Compound & Symmetry & Functional & Debye temperature from elastic wave velocities [K] \\
\hline
Sn₂TiSr₂BaO₉ & P3m1, No. 156 & DFT (PBEsol) & 551.5 \\
SiGeSe4O12 & P-1 & SevenNet-l3i5 (machine-learned potential) & 344.4 \\
CoAuS₂ & R-3m, No. 166 & PET-OMat-S+D3(BJ) (machine-learned potential) & 299.0 \\
wolframite indium tantalate & P2/c, No. 13 & DFT (r2SCAN) & 442.7 \\
BiAuOS & Cmme, No. 67 & DFT (PBEsol) & 210.5 \\
Ni₂PtTi & P4/mmm, No. 123 & hybrid DFT (HSE06) & 441.7 \\
NbW₄C₅ & Amm2, No. 38 & DFT (PBEsol) & 632.9 \\
YInSc₂N₄ & Cmmm, No. 65 & DFT (r2SCAN) & 653.0 \\
TaNiCu & P-6m2 & DFT (PBEsol) & 356.0 \\
Ca₂KRbP₂ & P4mm, No. 99 & DFT (PBEsol) & 231.9 \\
TaSrNO₂ & I4cm, No. 108 & DFT (PBEsol) & 505.6 \\
KSbTe₂ & R3m, No. 160 & DFT (PBEsol) & 177.5 \\